First-principles data

r2SCAN+rVV10 run on CH3-terminated Si(111) (one CH3 per top-layer Si), etch step (*Si)3Si(CH3) + HCl(g) → (*Si)2SiCl(CH3) + *SiH (HCl breaking the Si-Si back bond), computational cell spanning 1.15 nm² in the surface plane finished: change in outward dipole moment per cell from the initial surface to the transition state = -0.64 e Å, transition-state Hirshfeld charge of the reacting chlorine atom = -0.29 e, transition-state Hirshfeld charge of the reacting hydrogen atom = -0.04 e, change in outward dipole moment per cell from the initial surface to the adsorbed products = -0.12 e Å
r2SCAN+rVV10 run on Si0.5Ge0.5(100)-(2×1), with one Cl on each dimer atom, etch step (*Ge)SiCl3 + *Ge-Cl → *Ge-*Ge + SiCl4(g), where the two that stay were already bonded before the step (SiCl4 leaving, with a neighbour's Cl; once the site has reacted with 2 HCl), at the Si that starts bonded to Cl at 2.03, Cl at 2.03, Cl at 2.04 and Ge at 2.43 Å, whose 2.43 Å bond breaks, 1.22 nm² cell (remark: includes the strain of a crowded layer; may include the relief of strain in an etched pit; one random arrangement of the alloy) finished: Δμ per cell along the outward normal (final minus initial surface, any gaseous product removed) = 0.13 e Å